DFT results

formula, symmetry, case, method, result
tetragonal Fe4Pd6ZnAg, I4/mmm, -, LDA, density of states within about 0.4 eV of the Fermi level 0.761 states/eV per atom; spin polarisation near the Fermi level -52.13 %; largest spin moment on one atom 2.899 μB
cubic GeP2, Pa-3, at 8 GPa, GGA-PBEsol, density of states within about 0.4 eV of the Fermi level 0.206 states/eV per atom
trigonal HfTi2C3, P3m1, -, HSE06, density of states within about 0.4 eV of the Fermi level 0.080 states/eV per atom
orthorhombic ordered Sn0.4Ge0.6, Imm2, -, LDA, density of states within about 0.4 eV of the Fermi level 0.119 states/eV per atom
hexagonal NbS2, P63/mmc, with the lattice vectors of NbSe2, r2SCAN+rVV10, density of states within about 0.4 eV of the Fermi level 0.642 states/eV per atom
MgMoSe4, C2/c, -1.5% biaxial strain in the (010) plane, rMS-RPBEl, density of states within about 0.4 eV of the Fermi level 0.394 states/eV per atom
tetragonal Zr2CB, P4mm, -, HSE06, density of states within about 0.4 eV of the Fermi level 0.310 states/eV per atom
cubic ordered RuAl0.25Ga0.75, Im-3m, -, GGA-PBEsol, density of states within about 0.4 eV of the Fermi level 0.811 states/eV per atom; shear modulus (Hill average) 107.2 GPa; Young's modulus (Hill average) 278.1 GPa; highest zone-centre vibration of the computed cell 325.9 cm⁻¹; energy of mixing from RuAl and RuGa in the Pm-3m structure -4.640 meV/atom; Poisson's ratio (Hill average) 0.297